According to DFT-PBEsol, trigonal GeC5 (P3m1, trigonal) (-1.2% biaxial strain parallel to (0001)) has a wavenumber of the lowest-lying optical phonon at the Brillouin zone centre (negative if imaginary) of 225.4 cm-1, a mean electronic dielectric constant ε_∞ of 7.410, a long-wavelength refractive index n_∞ averaged over polarisation directions of 2.722 and a birefringence Δn (n_e − n_o) of 0.058.
According to LAK, orthorhombic HfNbTi2Si4 (Pmmm, orthorhombic) has a theoretical energy gap of 0.00 eV.
According to PET-OMat-S+D3(BJ) (machine-learned potential), tetragonal TaF5 (tantalum pentafluoride) (I4/m, tetragonal) has a G_VRH of 18.31 GPa, a Young's modulus (Voigt–Reuss–Hill average) of 43.84 GPa, a single-crystal elastic constant C11 of 18.40 GPa, a single-crystal elastic constant C12 of 7.35 GPa, a single-crystal elastic constant C13 of 3.77 GPa and a single-crystal elastic constant C33 of 255.4 GPa.
At the WC level, Ruddlesden-Popper Sr2ZrO4 (I4/mmm) (remark: doubtful) shows an average electron effective mass of 0.50 mₑ.
According to SevenNet-0 (machine-learned potential), orthorhombic ordered Sn0.2Si0.3Ge0.5 (Imm2, orthorhombic) has a volume of 24.6 Å3/atom.
At the DFT-PBE level, monoclinic ordered Ge0.1875Si0.8125 (Pm, monoclinic) (-0.75% biaxial strain parallel to (001)) shows a volume of 20.8 Å3/atom.
According to GFN1-xTB (tight binding), trigonal In2Ga2N3As (P3m1, trigonal) (remark: doubtful: it relaxed to a cell whose proportions differ from the given one's by over 8%) has a volume of 16.3 Å3/atom.
At the DFT (LDA) level, TiOF2 (P4/mmm) (at 1.5 GPa) shows a unit-cell parameter a of 3.842 Å, a unit-cell edge length c of 3.637 Å, a density of 3.151 g/cm^3, a mean nearest-neighbour distance of 1.870 Å, a shortest center-to-vertex distance in the O coordination polyhedron of 1.818 Å and a maximum first-shell O–neighbour separation r_max of 1.818 Å. In experiments on TiOF2 (cubic, Pm-3m) at ambient pressure, the density is 3.09 g/cm³ (X-ray diffraction).